First-principles data

| Formula | Space group | System | Theory | Remark | Result |
|---|---|---|---|---|---|
| HfNb2CN2 | P3m1 | - | SevenNet-0 (machine-learned potential) | - | lowest optical phonon at the zone centre (negative if imaginary) 90.76 cm⁻¹ |
| ordered TiSi0.75Ge0.25 | Pmmm, orthorhombic | - | DFT-PBEsol | - | lattice constant a 3.629 Å; lattice constant b 4.213 Å; lattice constant c 15.17 Å; density 4.987 g/cm³; mean distance to the nearest neighbour 2.617 Å; shortest distance from Si to its first shell of neighbours 2.599 Å |
| Sn2Ge2Se5S3 | - | sheet, +1.2% biaxial strain in its plane | HSE06@PBE | doubtful | electron affinity 5.49 eV |
| AlFeBi2O6 | R3, rhombohedral | ε_[0001] = +2%, uniaxial | DFT-PBE | doubtful | hole mass (harmonic mean over directions) 5.340 m_e |
| InCuPb2 | P4/mmm, tetragonal | - | TPSS | - | density of states within about 0.2 eV of the Fermi level 0.415 states/eV per atom; mean Fermi velocity 9.810 10⁵ m/s |
| ordered In1.5Ga0.5S3 | R3, rhombohedral | ε_biax = +1.5% in the (0001) plane | DFT-PBEsol | - | volume 21.2 Å³ per atom |
| Al3Mo | P4/mmm, tetragonal | - | PBEsol+SOC | - | density of states within about 0.2 eV of the Fermi level 0.552 states/eV per atom; mean Fermi velocity 5.494 10⁵ m/s |
| ordered Hf0.25Zr0.75N | Pm-3m, cubic | lattice parameters set to HfTi3N4 values | DFT-PBEsol | - | Poisson's ratio (Hill average) 0.305; longitudinal speed of sound in a polycrystal 8.905 km/s; transverse speed of sound in a polycrystal 4.717 km/s; elastic Debye temperature 730.7 K |
| ZrTi3O8 | C222 | -0.8% uniaxial strain along [001] | rigid-ion Morse (force field) | - | energy relative to the unstrained cell 0.550 meV/atom; uniaxial stress, positive in tension -1.761 GPa |
| B2NP | Cmm2, orthorhombic | - | DFT (r2SCAN) | - | calculated band gap 0.84 eV |
| GaInPSb | R3m, rhombohedral | ε_biax = +1.5% in the (0001) plane | WC | - | calculated band gap 0.00 eV |
| ordered In0.5Ga0.5Sb | P3m1, trigonal | lattice parameters set to InAlSb2 values | DFT-PBE | - | bulk modulus 40 GPa |
| TaW6 | I4/mmm | +0.75% biaxial strain in the (001) plane | PET-MAD-S 1.6 (machine-learned potential) | - | volume 16.3 Å³ per atom |
| NbTa2HfC4 | I4/mmm, tetragonal | - | DFT-PBE | doubtful: it includes the strain energy of another functional's geometry | formation energy -0.74 eV per atom |
| GaSc5YN7 | Cm, monoclinic | ε_biax = +1.6% in the (001) plane | DFT-PBEsol | - | calculated smallest direct gap 0.947 eV |
| AlInAsSb | P3m1, trigonal | ε_[11-20] = +1%, uniaxial | PET-OMat-S+D3(BJ) (machine-learned potential) | - | energy relative to the unstrained cell 0.478 meV/atom; uniaxial stress, positive in tension 0.560 GPa |
| SnGeSSe3 | Pm, monoclinic | ε_biax = +1.6% in the (001) plane | PET-MAD-S 1.6+D3(BJ) (machine-learned potential) | - | energy relative to the unstrained cell 5.307 meV/atom; mean in-plane stress, positive in tension 2.181 GPa |
| Al8Fe4Th | I4/mmm, tetragonal | - | DFT (r2SCAN) | - | net magnetic moment 0.53 μB per atom |
| ordered AlSb0.5P0.5 | P-4m2, tetragonal | - | DFT-PBE | - | formation energy -0.32 eV per atom |
| hcp rhenium | - | - | DFT (r2SCAN) | - | lowest optical phonon at the zone centre (negative if imaginary) 21.20 cm⁻¹ |
| ordered Ge0.25Sn0.75O | - | atomically thin sheet | hybrid DFT (HSE06) | - | calculated smallest direct gap 3.603 eV |
| FeLaCa2O6 | R-3, rhombohedral | (0001) biaxial strain, ε∥ = -3.6%, ε⊥ = 0 | PBE+U | - | net magnetic moment 0.30 μB per atom |
| Ga2InSc3N6 | P3m1, trigonal | - | DFT (r2SCAN) | - | calculated band gap 1.48 eV |
| CuNa2Cl3 | P-3m1, trigonal | - | HSE06+D3(BJ) | - | calculated smallest direct gap 3.658 eV |